Calculated properties

La2 Mg5 Y1 (space group I4/mmm), (110) surface plane, 10.3 Å thick film; HSE06; work function 3.41 eV
Al1 Ga2 In1 P2 Sb2 (space group P1); HLE16; conduction-band effective mass 0.08 m0
C2 Mo3 W1 (space group P2), neutral C monovacancy (site 4 of 4), simulation box of 24 atoms; PBEsol+DMFT; max. long-lived d moment (PM state) 0.110 μB; instantaneous d-shell moment (maximum over sites) 1.767 μB
Ag2 Ba1 S4 V1 (space group I222), (010) surface plane, 10.5 Å thick film; PBEsol; average nearest-neighbour interatomic distance 2.380 Å; distance between the top and bottom atomic planes of the slab 10.19 Å; shortest interatomic distance 2.171 Å
Ru2CoAl3 (space group P4/mmm); HSE06; theoretical band gap 0.00 eV
La3 Pd5 Si1 (space group C2/m), substitutional Co on the Pd site (12-fold site), on 1 of 20 sublattice sites; PBEsol; energy of substitution 1.53 eV
S3 Se3 Sn4 Te2 (space group Pm); HSE12s; density of states within about 0.4 eV of the Fermi energy 0.142 states/eV per atom
Ag1 F6 Rb2 Sc1 (space group I4/mmm), substitutional Br on the F site, on 1 of 18 sublattice sites; HSE06; theoretical largest energy gap near the Fermi level 4.492 eV; theoretical electronic gap between occupied and empty levels 4.492 eV
Ag2 Cu7 (space group R3̄), (112̄0) surface plane, 9.1 Å thick film; r²SCAN-L; theoretical band gap 0.00 eV
Ir1 O6 Pd1 Sr2 (space group P1̄), neutral Sr monovacancy, simulation box of 30 atoms; HSE06; density of states within about 0.4 eV of the Fermi energy 0.091 states/eV per atom; spin polarization near the Fermi level 71.16 %; total spin moment per cell 7 μB; maximum local spin moment 1.203 μB
Ag1 Cs1 S3 Te1 (space group P2₁/c), substitutional Pb on the Ag site, on 1 of 4 sublattice sites; PBEsol (remark: doubtful); energy of substitution 0.52 eV
C5 Ta2 Zr3 (space group C2/m), substitutional Hf on the Ta site, on 1 of 6 sublattice sites; HSEsol+SOC; density of states within about 0.4 eV of the Fermi energy 0.194 states/eV per atom
Hf5Ru4Co (space group P4/mmm), (101) surface, 12.5 Å film; HISS; density of states within about 0.2 eV of the Fermi energy 0.189 states/eV per atom
Hf1 Mo1 Rh1 Zr1 (space group P4mm), neutral Mo on the Rh site, simulation box of 32 atoms; r2SCAN; mean outward relaxation of the nearest neighbours around the defect 0.006 Å; maximum host-atom displacement Δr_max 0.026 Å
Ni1 O6 Y2 Zn1 (space group R3̄), (112̄0) surface plane, 10.9 Å thick film; vdW-DF2; ionization energy 6.62 eV
Cu1 Pd1 V3 (space group I4mm), neutral Pd monovacancy, 25 atoms per supercell, pure elements as reference; PET-MAD-S 1.6 (machine-learned potential); E_f 1.98 eV